DFT results

Be4O9V2 (P-4) / r²SCAN / density: 2.91 g/cm³ / cohesive energy: 5.97 eV/atom
AlLiS4Si (I-4) / r2SCAN+rVV10 / density: 2.22 g/cm³ / energy above competing phases: 12 meV/atom / cohesive energy: 4.36 eV/atom
ordered In0.5Ga0.5S (P6_3mc) / r2SCAN+rVV10 / density: 4.32 g/cm³ / energy above competing phases: 43 meV/atom / cohesive energy: 3.66 eV/atom
Rh2WO6 (P312) / r2SCAN+U / density: 8.46 g/cm³ / energy above competing phases: 24 meV/atom